Q: What does r²SCAN+rVV10 give for Sb/N co-substituted TiO2 (α-PbO2 type, 16 f.u., 1 Sb replacing Ti and 1 N replacing O) (stress-free P1 structure, lowest-energy arrangement identified) (remark: not checked against measurements; the α-PbO2-type cell's phonons weren't tested)?
A: The smallest of the lattice parameters a, b and c is 4.549 angstrom, the middle value of the three lattice constants is 4.908 angstrom, the maximum lattice parameter is 5.512 angstrom, the formula unit volume V_fu is 30.76 Å3 and the greatest distance of any atom from its ideal site is 0.14 angstrom.